Relaxed structures from a DFT study of the aqueous equilibrium [Ta(HPO4)(OH)4(H2O)]⁻ ⇌ [TaO(HPO4)(OH)3(H2O)]²⁻ + H⁺; ligand, in any protonation state: phosphate

They can include metastable forms and fragments. Learned potentials proposed many of the starting structures.

A dissolved species (6 H, 9 O, 1 P and 1 Ta atoms, charge -2, singlet), relaxed in B3LYP-D4 in a continuum of water:
17
pbc="F F F"
Ta 1.051 0.655 0.57
O 0.198 0.802 -1.292
P -1.139 0.327 -1.977
O -1.235 -1.188 -1.85
O -1.283 0.88 -3.364
O -2.28 1 -1.051
O 2.617 -0.284 -0.235
O 1.4 0.011 2.415
O 1.783 2.273 0.702
O -0.894 1.037 1.152
O 0.171 -1.613 0.315
H -0.417 -1.876 1.04
H -0.412 -1.586 -0.509
H 1.067 -0.852 2.698
H 2.512 -1.221 -0.456
H -1.213 0.593 1.95
H -1.926 1.042 -0.106

A dissolved species (4 H, 8 O, 1 P and 1 Ta atoms, charge -2, singlet), relaxed in B3LYP-D4 in a continuum of water:
14
pbc="F F F"
Ta -0.799 -0.055 0.703
O 2.103 -0.791 -1.414
P 1.404 -1.509 -0.268
O -0.16 -1.598 -0.583
O 1.233 -0.496 0.96
O 1.998 -2.827 0.142
O -0.532 1.757 1.442
O -1.548 -0.904 2.069
O -2.4 0.182 -0.42
O 0.218 1.172 -1.224
H -0.82 1.918 2.352
H -2.281 0.501 -1.327
H 0.577 2.033 -0.958
H 1.007 0.618 -1.474

A dissolved species (4 H, 8 O, 1 P and 1 Ta atoms, charge -2, singlet), relaxed in B3LYP-D4 in a continuum of water:
14
pbc="F F F"
Ta -0.284 -0.678 0.791
O 0.355 1.322 0.988
P 0.378 1.808 -0.512
O -0.445 0.711 -1.198
O 0.007 3.235 -0.73
O 1.921 1.635 -0.971
O 1.581 -0.994 0.027
O -0.049 -1.176 2.486
O -2.21 -0.204 0.932
O -0.75 -2.334 -0.237
H 1.641 -1.517 -0.785
H -1.67 -2.629 -0.173
H -2.659 0.111 0.134
H 2.185 0.71 -0.754

A dissolved species (6 H, 9 O, 1 P and 1 Ta atoms, charge -2, singlet), relaxed in B3LYP-D4 in a continuum of water:
17
pbc="F F F"
Ta -1.022 -0.889 0.152
O 0.371 -0.655 -1.34
P 1.416 0.445 -1.763
O 2.35 0.701 -0.588
O 0.494 1.753 -1.989
O 2.08 0.116 -3.067
O -2.313 -1.713 -0.758
O 0.811 0.09 1.434
O -0.062 -2.522 0.781
O -2.002 -0.59 1.853
O -1.382 1.093 -0.308
H 0.551 0.9 1.898
H 1.496 0.379 0.75
H 0.74 -2.393 1.308
H -1.588 -0.082 2.565
H -0.285 1.699 -1.348
H -1.654 1.669 0.42

A dissolved species (6 H, 9 O, 1 P and 1 Ta atoms, charge -2, singlet), relaxed in B3LYP-D4 in a continuum of water:
17
pbc="F F F"
Ta 0.569 0.992 0.497
O -0.176 0.032 -1.416
P -0.883 -1.313 -1.586
O -2.176 -1.264 -0.648
O 0.084 -2.414 -0.949
O -1.28 -1.729 -2.959
O 1.143 1.684 2.034
O 1.233 -0.965 0.837
O -0.426 2.564 -0.25
O 2.194 1.275 -0.642
O -1.272 0.277 1.202
H 0.607 -1.973 -0.185
H 1.098 -1.292 1.737
H -0.509 3.344 0.316
H 2.976 1.644 -0.209
H -1.229 -0.178 2.055
H -1.952 -0.682 0.166

A dissolved species (6 H, 9 O, 1 P and 1 Ta atoms, charge -2, singlet), relaxed in B3LYP-D4 in a continuum of water:
17
pbc="F F F"
Ta -0.898 -0.703 0.339
O 0.445 -0.621 -1.228
P 1.429 0.46 -1.811
O 2.357 0.921 -0.693
O 0.441 1.681 -2.196
O 2.095 -0.005 -3.071
O -2.202 -1.582 -0.485
O 0.932 0.428 1.443
O 0.13 -2.228 1.13
O -1.781 -0.241 2.064
O -1.281 1.232 -0.282
H 1.589 0.66 0.711
H 1.41 -0.153 2.056
H -0.241 -3.112 0.994
H -2.742 -0.34 2.117
H -0.289 1.708 -1.502
H -1.394 1.895 0.413

A dissolved species (6 H, 9 O, 1 P and 1 Ta atoms, charge -2, singlet), relaxed in B3LYP-D4 in a continuum of water:
17
pbc="F F F"
Ta -0.784 -0.86 0.377
O 0.563 -0.702 -1.173
P 1.468 0.436 -1.78
O 2.378 0.967 -0.678
O 0.397 1.582 -2.166
O 2.154 -0.002 -3.039
O -1.987 -1.913 -0.397
O 0.923 0.491 1.443
O 0.381 -2.231 1.249
O -1.709 -0.37 2.069
O -1.389 0.981 -0.373
H 0.572 1.324 1.792
H 1.57 0.754 0.713
H 0.151 -3.157 1.085
H -2.67 -0.471 2.105
H -1.647 1.644 0.281
H -0.37 1.527 -1.508

A dissolved species with 12 outer waters (30 H, 21 O, 1 P and 1 Ta atoms, charge -2, singlet), relaxed in B3LYP-D4 in a continuum of water:
53
pbc="F F F"
Ta 0.411 0.15 0.155
O -0.965 0.097 -1.35
P -2.506 -0.188 -1.446
O -2.773 -1.631 -1.055
O -3.048 0.236 -2.786
O -3.137 0.788 -0.331
O 1.739 -0.884 -0.935
O 1.349 -0.409 1.869
O 1.132 1.758 -0.135
O -1.139 0.647 1.329
O -0.565 -2.103 0.383
H -0.627 -2.368 1.328
H -1.479 -2.072 -0.009
H 2.295 -0.628 1.737
H 1.578 -1.819 -1.181
H -1.308 0.334 2.245
H -2.509 0.795 0.463
O -0.111 -2.326 3.076
H 0.567 -1.683 2.736
H 0.38 -3.048 3.494
O 0.819 -3.505 -1.469
H 1.275 -4.316 -1.201
H 0.31 -3.205 -0.677
O -1.685 -3.452 -2.834
H -2.106 -2.839 -2.184
H -0.775 -3.566 -2.491
O -2.032 2.544 -3.768
H -2.663 2.892 -4.415
H -2.419 1.68 -3.469
O -2.04 -1.45 -4.791
H -1.836 -2.216 -4.21
H -2.414 -0.797 -4.159
O 0.983 1.312 3.913
H 1.202 0.657 3.196
H 1.679 1.214 4.579
O 3.856 4.319 2.265
H 3.791 5.237 2.565
H 2.917 4.011 2.193
O 1.275 3.417 2.063
H 1.165 2.763 2.788
H 1.217 2.868 1.244
O -2.494 3.523 -1.161
H -2.771 2.663 -0.79
H -2.299 3.304 -2.098
O -1.458 -0.08 4.029
H -1.091 -0.978 3.883
H -0.659 0.465 4.201
O 2.834 0.491 -3.042
H 2.432 0.001 -2.284
H 2.285 1.285 -3.129
O 3.927 -0.984 0.77
H 4.221 -1.903 0.864
H 3.273 -1.001 0.032

A dissolved species with 12 outer waters (30 H, 21 O, 1 P and 1 Ta atoms, charge -2, singlet), relaxed in B3LYP-D4 in a continuum of water:
53
pbc="F F F"
Ta 0.783 0.155 1.921
O 0.3 0.898 0.099
P -0.551 0.805 -1.199
O -1.448 -0.428 -1.129
O 0.342 0.884 -2.415
O -1.453 2.128 -1.193
O 2.278 -0.879 1.116
O 0.798 -0.986 3.564
O 1.724 1.591 2.468
O -1.078 0.762 2.496
O -0.48 -1.681 1.04
H -1.097 -2.018 1.73
H -1.004 -1.342 0.265
H 1.045 -0.495 4.37
H 2.179 -1.84 0.944
H -1.615 0.13 2.994
H -1.976 2.236 -0.33
O 2.842 -0.032 -1.457
H 2.614 -0.319 -0.54
H 2.002 0.325 -1.825
O -3.426 2.297 -3.254
H -3.43 1.323 -3.395
H -2.743 2.397 -2.561
O 1.865 1.259 5.257
H 1.129 1.755 5.644
H 1.859 1.51 4.305
O 1.572 -3.517 0.406
H 0.722 -3.05 0.548
H 1.811 -3.316 -0.531
O 2.186 -2.734 -2.184
H 1.233 -2.639 -2.435
H 2.489 -1.814 -2.02
O -0.487 -2.499 -2.749
H -0.819 -1.846 -2.091
H -0.481 -1.975 -3.577
O -2.674 2.347 1.1
H -2.099 1.741 1.657
H -3.547 1.927 1.081
O 3.521 2.311 0.301
H 3.349 1.614 -0.36
H 2.928 2.085 1.047
O 0.454 3.891 1.412
H -0.044 3.492 0.683
H 0.918 3.125 1.818
O -1.54 -2.393 3.468
H -0.677 -1.958 3.682
H -1.427 -3.324 3.709
O -0.54 -0.4 -4.616
H -0.047 -0.154 -5.412
H -0.163 0.14 -3.871
O -3.102 -0.485 -3.404
H -2.633 -0.511 -2.538
H -2.36 -0.493 -4.041
